At the r2SCAN level, N replacing O complexed with Mg replacing Si in alpha-quartz silica (lowest formation energy configuration for each q) (remark: the supercell may bias an open shell's anisotropy; not checked against measurements) shows a lowest principal value of the force dipole tensor at defect charge q = 0 (positive when it dilates the crystal) of -18.2 eV, an intermediate eigenvalue of the elastic dipole tensor in charge state 0 (positive for lattice expansion) of -0.1 eV and a P_1 in the 0 charge state (elastic dipole principal values ordered P_1 ≥ P_2 ≥ P_3, positive for dilatation of the crystal) of 14.2 eV. According to rev-vdW-DF2, HCOOH adsorbed on the Ru(0001) surface precovered with 2.9 × 10^14 PF3/cm² (surface cell area 1.02 nm²) (remark: this method missed its lab check on clean surfaces) has an E_ad (negative = bound) of -0.95 eV and a shift in adsorption energy vs. the clean surface (positive if weaker) of -0.11 eV. According to r2SCAN with semicore states, an O atom (bonded to 2 Ga and 1 Zn at 1.86 to 2.02 Å) in amorphous In-Ga-Zn-O (In:Ga:Zn = 1:2:1) (defect-free, melt-quenched sample 7) (remark: such values missed their lab check; a learned potential made the glass; the sign means little, as η is near 1) has a ¹⁷O quadrupole coupling constant (C_Q) of 3.59 MHz. At the r2SCAN level, P replacing Si complexed with P replacing C in 4H-silicon carbide in P6_3mc (hexagonal C site plus cubic (k) Si site, M(q = +1) = 1 μ_B, M(q = 0) = 0 μ_B) (remark: one charge is never the lowest (negative U); such values missed their lab check) shows a ΔE_rel at q = +1, initial geometry q = 0 of 0.77 eV, a Huang–Rhys factor S for relaxation in charge state +1 from the geometry of charge state 0 of 15, an effective vibrational energy ħΩ of the charge +1 state along the +1/0 configuration coordinate of 46 meV, a ΔE_rel at q = 0, initial geometry q = +1 of 0.50 eV, a Huang–Rhys factor S for relaxation in charge state 0 from the geometry of charge state +1 of 9.8 and an effective vibrational energy ħΩ of the charge 0 state along the +1/0 configuration coordinate of 46 meV. At the r2SCAN on HSE06 geometries level, a substitutional S impurity complexed with a substitutional Pt impurity in c-silicon (charge 0, spin 1, about C3v symmetry, nucleus: Si with 4 Si at 2.36 Å, 7.7 Å from the atom with the most spin, mean of 6 alike) (remark: the ground state is unsure; sensitive to the k-mesh; rough, as it's sensitive to the k-mesh; the isotropic part lacks core polarization) shows an A_iso(²⁹Si) of -4.14 MHz and a ²⁹Si anisotropic hyperfine parameter b (with A∥ = a + 2b) of -0.87 MHz. According to r2SCAN on HSE06 geometries, N replacing O complexed with Al replacing Hf in orthorhombic hafnia in Pca2_1 (charge -1, spin 1/2, on the O site with 3 Hf at a mean 2.10 Å, about C1 symmetry, nucleus: Hf with 6 O at 2.02 to 2.31 Å and 1 N at 2.22 Å, 2.22 Å from the atom with the most spin, mean of 2 alike) (remark: the electron may be partly the host's own) has a Voronoi spin population of the atom of -0.006 electrons. According to harmonic transition-state theory on r2SCAN+rVV10//rev-vdW-DF2, SiCl2SiCl3* → SiCl3* + SiCl2* on the Si-terminated HfSi(210) surface (b < c < a) (remark: the same calculation in rev-vdW-DF2 missed its lab check on barriers; the saddle is mainly another motion than the bond's breaking; further bonds break past the saddle) has a log10(k_f/s⁻¹) at 200 °C of 1.8, a log10(k_f/s⁻¹) at 300 °C of 3.9, a log10(k_f/s⁻¹) at 400 °C of 5.4 and a log10 of the backward rate constant in site⁻¹ s⁻¹ at 300 °C and unit coverages of -2.1. According to r2SCAN, W replacing Al in alpha-aluminum oxide (N↑ − N↓ equivalent to 0 μB at q = -3 and 1 μB at q = -4) (remark: one charge is never the lowest (negative U); a lower electronic state was found; an unsure charge correction; one vibration describes it poorly; a lower state was found; from an extrapolated curve; such values missed their lab check) has a Huang–Rhys factor S for relaxation in charge state -4 from the geometry of charge state -3 of 62.